DFT results

Calculations on C6H6-precovered Mo(110) (1.7 C6H6 per nm²) with adsorbed CH3O (lateral cell area: 1.75 nm²) with rev-vdW-DF2 yield a minimum adsorbate–surface O–Mo distance of 2.13 Å, a C-H bond length of the adsorbed species of 1.10 Å and a C-O bond length of the adsorbed species of 1.44 Å.